Au2Si2Sm (space group I4/mmm); r2SCAN; ratio of absorption cross-section to particle volume for a small sphere suspended in water at wavelengths of 400 to 700 nm: 13 μm²/μm³; ratio of absorption cross-section to particle volume for a small sphere suspended in water at wavelengths of 700 to 1350 nm: 6.1 μm²/μm³
CuY2Zn (space group Fm-3m); r2SCAN; ratio of absorption cross-section to particle volume for a small sphere suspended in water at wavelengths of 400 to 700 nm: 21 μm²/μm³; ratio of absorption cross-section to particle volume for a small sphere suspended in water at wavelengths of 700 to 1350 nm: 8.8 μm²/μm³
BBi2Nb4 (space group I4/m); r2SCAN; ratio of absorption cross-section to particle volume for a small sphere suspended in water at wavelengths of 400 to 700 nm: 11 μm²/μm³; ratio of absorption cross-section to particle volume for a small sphere suspended in water at wavelengths of 700 to 1350 nm: 4.1 μm²/μm³
Cu2Mg8Pt (space group C2/m); r2SCAN; ratio of absorption cross-section to particle volume for a small sphere suspended in water at wavelengths of 400 to 700 nm: 14 μm²/μm³; ratio of absorption cross-section to particle volume for a small sphere suspended in water at wavelengths of 700 to 1350 nm: 3.1 μm²/μm³
As2CaPd2 (space group P4/mmm); r2SCAN; ratio of absorption cross-section to particle volume for a small sphere suspended in water at wavelengths of 400 to 700 nm: 23 μm²/μm³; ratio of absorption cross-section to particle volume for a small sphere suspended in water at wavelengths of 700 to 1350 nm: 9.7 μm²/μm³
AgCuMgZn (space group F-43m); r2SCAN; ratio of absorption cross-section to particle volume for a small sphere suspended in water at wavelengths of 400 to 700 nm: 21 μm²/μm³; ratio of absorption cross-section to particle volume for a small sphere suspended in water at wavelengths of 700 to 1350 nm: 0.71 μm²/μm³
ThRhGa (space group P-62m); r2SCAN; ratio of absorption cross-section to particle volume for a small sphere suspended in water at wavelengths of 400 to 700 nm: 14 μm²/μm³; ratio of absorption cross-section to particle volume for a small sphere suspended in water at wavelengths of 700 to 1350 nm: 5.0 μm²/μm³
Ir2NiY4 (space group R-3m); r2SCAN; ratio of absorption cross-section to particle volume for a small sphere suspended in water at wavelengths of 400 to 700 nm: 21 μm²/μm³; ratio of absorption cross-section to particle volume for a small sphere suspended in water at wavelengths of 700 to 1350 nm: 6.4 μm²/μm³
BaBi2Sb (space group P4/mmm); r2SCAN+rVV10; ratio of absorption cross-section to particle volume for a small sphere suspended in water at wavelengths of 400 to 700 nm: 19 μm²/μm³; ratio of absorption cross-section to particle volume for a small sphere suspended in water at wavelengths of 700 to 1350 nm: 2.6 μm²/μm³
Al4CoY (space group Cmcm); r2SCAN; ratio of absorption cross-section to particle volume for a small sphere suspended in water at wavelengths of 400 to 700 nm: 13 μm²/μm³; ratio of absorption cross-section to particle volume for a small sphere suspended in water at wavelengths of 700 to 1350 nm: 4.9 μm²/μm³
AlCCo2Fe (space group P4/mmm); r2SCAN; ratio of absorption cross-section to particle volume for a small sphere suspended in water at wavelengths of 400 to 700 nm: 18 μm²/μm³; ratio of absorption cross-section to particle volume for a small sphere suspended in water at wavelengths of 700 to 1350 nm: 4.8 μm²/μm³
PRh3Y (space group I4mm); r2SCAN; ratio of absorption cross-section to particle volume for a small sphere suspended in water at wavelengths of 400 to 700 nm: 14 μm²/μm³; ratio of absorption cross-section to particle volume for a small sphere suspended in water at wavelengths of 700 to 1350 nm: 4.2 μm²/μm³
Ga2Pt4ScZn (space group P4/mmm); r2SCAN; ratio of absorption cross-section to particle volume for a small sphere suspended in water at wavelengths of 400 to 700 nm: 17 μm²/μm³; ratio of absorption cross-section to particle volume for a small sphere suspended in water at wavelengths of 700 to 1350 nm: 5.1 μm²/μm³
CaGaSi (space group P-6m2); r2SCAN; ratio of absorption cross-section to particle volume for a small sphere suspended in water at wavelengths of 400 to 700 nm: 12 μm²/μm³; ratio of absorption cross-section to particle volume for a small sphere suspended in water at wavelengths of 700 to 1350 nm: 11 μm²/μm³
MnPPd5 (space group P4/mmm); r2SCAN; ratio of absorption cross-section to particle volume for a small sphere suspended in water at wavelengths of 400 to 700 nm: 15 μm²/μm³; ratio of absorption cross-section to particle volume for a small sphere suspended in water at wavelengths of 700 to 1350 nm: 4.7 μm²/μm³
Al2BaSb4Sr2 (space group C2/m); r2SCAN+rVV10; ratio of absorption cross-section to particle volume for a small sphere suspended in water at wavelengths of 400 to 700 nm: 9.0 μm²/μm³; ratio of absorption cross-section to particle volume for a small sphere suspended in water at wavelengths of 700 to 1350 nm: 1.8 μm²/μm³
In3Pt3Sr (space group Pmmn); r2SCAN; ratio of absorption cross-section to particle volume for a small sphere suspended in water at wavelengths of 400 to 700 nm: 26 μm²/μm³; ratio of absorption cross-section to particle volume for a small sphere suspended in water at wavelengths of 700 to 1350 nm: 4.1 μm²/μm³
As2CoU (space group P4/nmm); r2SCAN; ratio of absorption cross-section to particle volume for a small sphere suspended in water at wavelengths of 400 to 700 nm: 12 μm²/μm³; ratio of absorption cross-section to particle volume for a small sphere suspended in water at wavelengths of 700 to 1350 nm: 4.4 μm²/μm³
PoZr (space group P63/mmc); r2SCAN; ratio of absorption cross-section to particle volume for a small sphere suspended in water at wavelengths of 400 to 700 nm: 17 μm²/μm³; ratio of absorption cross-section to particle volume for a small sphere suspended in water at wavelengths of 700 to 1350 nm: 5.4 μm²/μm³
AsCa3Pt8 (space group R3m); r2SCAN; ratio of absorption cross-section to particle volume for a small sphere suspended in water at wavelengths of 400 to 700 nm: 16 μm²/μm³; ratio of absorption cross-section to particle volume for a small sphere suspended in water at wavelengths of 700 to 1350 nm: 5.4 μm²/μm³
TiZnInGa (space group Pmmm); r2SCAN; ratio of absorption cross-section to particle volume for a small sphere suspended in water at wavelengths of 400 to 700 nm: 11 μm²/μm³; ratio of absorption cross-section to particle volume for a small sphere suspended in water at wavelengths of 700 to 1350 nm: 4.8 μm²/μm³
MnMoSc2 (space group P4mm); r2SCAN; ratio of absorption cross-section to particle volume for a small sphere suspended in water at wavelengths of 400 to 700 nm: 15 μm²/μm³; ratio of absorption cross-section to particle volume for a small sphere suspended in water at wavelengths of 700 to 1350 nm: 4.4 μm²/μm³
La3Au2Zn2Si4 (space group Immm); r2SCAN; ratio of absorption cross-section to particle volume for a small sphere suspended in water at wavelengths of 400 to 700 nm: 13 μm²/μm³; ratio of absorption cross-section to particle volume for a small sphere suspended in water at wavelengths of 700 to 1350 nm: 5.2 μm²/μm³
Y3IrZn3 (space group C2/m); r2SCAN; ratio of absorption cross-section to particle volume for a small sphere suspended in water at wavelengths of 400 to 700 nm: 22 μm²/μm³; ratio of absorption cross-section to particle volume for a small sphere suspended in water at wavelengths of 700 to 1350 nm: 6.4 μm²/μm³
BaIn3MgRh (space group Pmma); r2SCAN; ratio of absorption cross-section to particle volume for a small sphere suspended in water at wavelengths of 400 to 700 nm: 19 μm²/μm³; ratio of absorption cross-section to particle volume for a small sphere suspended in water at wavelengths of 700 to 1350 nm: 5.9 μm²/μm³
AcMg2Pt (space group Cmcm); r2SCAN; ratio of absorption cross-section to particle volume for a small sphere suspended in water at wavelengths of 400 to 700 nm: 19 μm²/μm³; ratio of absorption cross-section to particle volume for a small sphere suspended in water at wavelengths of 700 to 1350 nm: 5.7 μm²/μm³
Ir4MgSi3Y2 (space group P-4m2); r2SCAN; ratio of absorption cross-section to particle volume for a small sphere suspended in water at wavelengths of 400 to 700 nm: 15 μm²/μm³; ratio of absorption cross-section to particle volume for a small sphere suspended in water at wavelengths of 700 to 1350 nm: 5.9 μm²/μm³
AsCrNaO (space group Pmma); r2SCAN; ratio of absorption cross-section to particle volume for a small sphere suspended in water at wavelengths of 400 to 700 nm: 11 μm²/μm³; ratio of absorption cross-section to particle volume for a small sphere suspended in water at wavelengths of 700 to 1350 nm: 6.6 μm²/μm³
Zr3Nb2Ga3 (space group P63/mcm); r2SCAN; ratio of absorption cross-section to particle volume for a small sphere suspended in water at wavelengths of 400 to 700 nm: 14 μm²/μm³; ratio of absorption cross-section to particle volume for a small sphere suspended in water at wavelengths of 700 to 1350 nm: 4.1 μm²/μm³
YIr6Ge4 (space group P-6m2); r2SCAN; ratio of absorption cross-section to particle volume for a small sphere suspended in water at wavelengths of 400 to 700 nm: 11 μm²/μm³; ratio of absorption cross-section to particle volume for a small sphere suspended in water at wavelengths of 700 to 1350 nm: 4.6 μm²/μm³
Ga2RhZr2 (space group P4/mbm); r2SCAN; ratio of absorption cross-section to particle volume for a small sphere suspended in water at wavelengths of 400 to 700 nm: 12 μm²/μm³; ratio of absorption cross-section to particle volume for a small sphere suspended in water at wavelengths of 700 to 1350 nm: 5.3 μm²/μm³
YMo2Ge2C (space group P4/mmm); r2SCAN; ratio of absorption cross-section to particle volume for a small sphere suspended in water at wavelengths of 400 to 700 nm: 13 μm²/μm³; ratio of absorption cross-section to particle volume for a small sphere suspended in water at wavelengths of 700 to 1350 nm: 5.0 μm²/μm³